Calculated properties

ωB97M-V//r2SCAN+rVV10 predicts that the reaction InCH3(g) → InCH3* (adsorption of a growth species) on H/AlN(0001) (0.75 ML H coverage, 1.00 nm² surface cell) (remark: not checked against measurements) has an adsorption energy Ead (more negative means stronger binding) of -2.62 eV.
HSE06-D3(BJ) on r2SCAN+rVV10 geometries gives one H2 molecule on free-standing graphene with a four-atom hole (one C and its three neighbours) (remark: r2SCAN+rVV10 missed its lab check on the few such cases measured) a physical adsorption energy (negative = energetically favorable) of -0.060 eV.
ωB97M-V//r2SCAN+rVV10 predicts that the reaction InCl(g) → InCl* (adsorption of a growth species) on clean InAs(110) surface (periodic surface cell, 1.57 nm²) (remark: not checked against measurements) has an adsorption energy Ead (more negative means stronger binding) of -1.43 eV.
RPBE-D3(0) on r2SCAN+rVV10 geometries predicts that one O2 molecule on suspended single-layer hexagonal BN with a triangular B_6N_3 vacancy whose 9 edge atoms are singly H-passivated (remark: r2SCAN+rVV10 missed its lab check on the few such cases measured) has a physical adsorption energy (negative = energetically favorable) of -0.135 eV.
r2SCAN+rVV10 on rescaled rev-vdW-DF2 geometries gives atomic C on the ferromagnetic Ni(111) surface (2.1 C atoms/nm², most stable site) (remark: the same calculation in rev-vdW-DF2 missed its lab check on pure metals) an Ead for CH4(g) → C(ad) + 2 H2(g) (Ead < 0 exothermic) of 2.36 eV.
rev-vdW-DF2 predicts that Cl/Al3Ti(110) (Al-terminated surface) (1.4 Cl/nm², most stable site) (remark: this method missed its lab check on pure metals) has an adsorption energy of Cl from gaseous HCl with release of ½ H2(g), negative for exothermic adsorption of -1.36 eV.
r2SCAN+rVV10 on rescaled rev-vdW-DF2 geometries predicts that O adsorbed on W(100) (1.2 O/nm², most stable site) (remark: the same calculation in rev-vdW-DF2 missed its lab check on pure metals) has a reaction energy for H2O(g) → O(ads) + H2(g) (negative if exothermic) of -1.86 eV.
HSE06-D3(BJ) on r2SCAN+rVV10 geometries predicts that one Ne atom on free-standing pristine monolayer InSe (remark: r2SCAN+rVV10 missed its lab check on the few such cases measured) has a physical adsorption energy (negative = energetically favorable) of -0.048 eV and an energy at the in-pore minimum relative to the free gas of 0.98 eV.